Computed values

compound & space group & theory & compression modulus [GPa] \\
\hline
Ba5Al5Sn & P-6m2 & r²SCAN & 32 \\